Simulation summary

r2SCAN+U gives NiGe2SiO7 (space group P1) a V/N of 10.5 Å³ per atom.
DFT-r2SCAN gives Cs5AlO4 (space group C2/c) a V/N of 26.9 Å³ per atom.
Boltzmann equation in r2SCAN+U predicts that MgVSiO4 (space group P4_122) has a coherence fraction κC/κL at 300 K (r2SCAN+U, BTE) of 3.00 % and a mean phonon Γ/ω at 300 K (r2SCAN+U BTE) of 0.80 %.
DFT-r2SCAN gives Ni2MnS3 (space group Imm2) a net magnetic moment μ of 0.17 Bohr magnetons per atom.
DFT-HSE06 gives Mg2TaVO6 (space group R3) (temperature: 300, grain: 50) a 4-phonon scattering normalised by total scattering for heat-transporting modes at 300 K (phonon Boltzmann equation, HSE06 hybrid DFT) of 3.8 %, a phonon mean free path at which the normalized cumulative κL reaches 0.5 (BTE with HSE06, T = 300 K) of 33.2 nm and a fraction of bulk lattice thermal conductivity retained at a grain size of 50 nm at 300 K (HSE06) of 63 %.
DFT-HSE06 predicts that Na2MgCd3Al2Te8 (space group P1) has a formation energy of -0.75 eV per atom.
r2SCAN+rVV10 gives Rb16PdGe7Cl46 (space group I4/mmm) a crystallographic density Dx of 3.19 g/cm³, a decomposition energy (negative if stable) of 4 meV per atom and a crystal binding energy relative to isolated atoms of 3.22 eV per atom.
DFT-r2SCAN gives MgHgSi (space group F-43m) a formation energy of 0.06 eV per atom.
DFT-PBEsol predicts that the Ti4Nb2GaAlH2(100) surface (space group Amm2) has a surface formation energy of 2.15 J/m^2.
r2SCAN+rVV10 predicts that Tl2Cd3Te4 (space group Pnma) has a shear modulus of 11 GPa and a modulus of elasticity in tension of 30 GPa.
r2SCAN+DMFT at 600 K with a fixed double counting, paramagnetic, with an assumed rate for phonons predicts that Fe2AlB2 MAB phase (double counting: fixed, bands: r2scan, kelvin: 600) has a DMFT resistivity at 600 K of 117 micro-ohm cm.
DFT-HSE06 predicts that K2ZnV2O7 (space group P-42_1m) (temperature: 300) has a HSE06 κph(300 K) along the crystallographic c axis from the Peierls–Boltzmann equation of 0.58 W/m·K.